Simulation summary

CuS [F-43m] by DFT-LDA -> density of states within about 0.2 eV of the Fermi level 0.753 states/eV per atom, mean Fermi velocity 5.329 10⁵ m/s, energy relative to the P63/mmc structure 14.98 meV/atom
GaInPAs [P3m1], -2% uniaxial strain along [0001] by DFT (PBE) -> lowest optical phonon at the zone centre (negative if imaginary) 50.84 cm⁻¹
VTaO4 [P-4m2], on the lattice of ScTaO4 by DFT (PBE) (remark: doubtful: the gap is so narrow that the bands may be crossed or inverted) -> theoretical band gap 0.08 eV
SbB2N3 [P63/mcm] by rev-vdW-DF2 -> volume 10.8 Å³ per atom
tetragonal perovskite RuSrO3 [I4/mcm] by DFT (r2SCAN) -> lattice constant a 5.523 Å, lattice constant c 7.992 Å, density 6.449 g/cm³, mean distance to the nearest neighbour 2.102 Å, shortest distance from Ru to its first shell of neighbours 1.983 Å, longest distance from Ru to its first shell of neighbours 1.998 Å [lab value: RuSrO3 (orthorhombic, Pnma): density = 6.484 g/cm³]
GaSb, +3% uniaxial strain along [111], other dimensions held by DFT-LDA -> lowest optical phonon at the zone centre (negative if imaginary) 213.9 cm⁻¹
AlGaN2 [P3m1] by DFT (PBEsol) -> mean electron mass 0.25 electron masses
ZrSi3O8 [P2/m] by DFT (PBE) -> theoretical smallest direct gap 1.331 eV
AuCu5Sn6 [P-3m1], +0.75% uniaxial strain along [0001] by AM05 -> volume 19.2 Å³ per atom
MoTaC2 [P4/mmm] by PET-MAD-S 1.6 (machine-learned potential) -> shear modulus (Hill average) 120.9 GPa, Young's modulus (Hill average) 317.6 GPa, elastic constant C11 428.0 GPa, elastic constant C12 309.4 GPa, elastic constant C13 113.9 GPa, elastic constant C33 622.1 GPa
MnSiN2 [Pna21], +1% biaxial strain in the (010) plane by DFT (r2SCAN) -> net moment 0.00 μB per atom
AlB2As3 [P3m1], +1.6% biaxial strain in the (0001) plane by DFT-LDA -> density of states within about 0.4 eV of the Fermi level 0.236 states/eV per atom, energy relative to the unstrained cell 7.785 meV/atom, mean in-plane stress, positive in tension 4.511 GPa
Pd2KO3 [R-3m] by PBE0@PBE -> theoretical band gap 2.44 eV
ZrFe6Al6 [Immm] by DFT (PBE) -> energy of formation -0.40 eV per atom
In2BN3 [Cmc21] by PET-OMat-S+D3(BJ) (machine-learned potential) -> bulk modulus 180 GPa
Cr2CO [P-6m2] by SevenNet-0 (machine-learned potential) -> volume 10.4 Å³ per atom